First-principles data

hybrid DFT (HSE06) gives a sheet of GaSbSeTe2 (remark: doubtful) an electron affinity (EA) of 4.26 eV. DFT (PBEsol) gives a free-standing 2D crystal of PtSnS4 (biaxial in-plane strain ε = +3.6%) an electron affinity (EA) of 4.90 eV. rSCAN predicts that a free-standing 2D crystal of GaIn4AlTe3Se3 (biaxial in-plane strain ε = -1.5%) (remark: doubtful) has an electron affinity (EA) of 3.64 eV. hybrid DFT (HSE06) gives a sheet of ZnGe2O3 an electron affinity (EA) of 2.37 eV. PBE0@PBE gives a sheet of GaTe (-1% biaxial strain in its plane) an electron affinity (EA) of 2.80 eV. DFT (PBEsol) gives a free-standing 2D crystal of Ga4TeSeS2 (remark: doubtful) an electron affinity (EA) of 3.79 eV. DFT (LDA) predicts that a sheet of SnO (+1.5% uniaxial strain in its plane, at right angles to a shortest lattice vector) has an electron affinity (EA) of 2.74 eV. PBE+D4+U gives a sheet of ZnO an electron affinity (EA) of 3.12 eV. hybrid DFT (HSE06) gives a sheet of Ga2SeS (remark: doubtful) an electron affinity (EA) of 3.53 eV. DFT (PBE) predicts that a free-standing 2D crystal of GeBi2Te4 (uniaxially strained by +2% along a shortest lattice vector, transverse dimensions unchanged) (remark: doubtful) has an electron affinity (EA) of 4.46 eV. DFT (PBEsol) predicts that a free-standing 2D crystal of NiMnCl4 (using the CdNiCl4 cell parameters) has an electron affinity (EA) of 5.69 eV. HSE06@PBE gives a free-standing 2D crystal of GaIn3Se3S an electron affinity (EA) of 4.01 eV.